Calculated properties

With SevenNet-0 (machine-learned potential), we obtain for the (110) surface of cubic AlN (F-43m) (6.2 Å thick) a surface formation energy of 2.17 J m⁻².
Calculations on the (110) surface of CrAu4 (I4/m) (4.6 Å film) with GGA-PBE yield a surface formation energy of 0.97 J m⁻².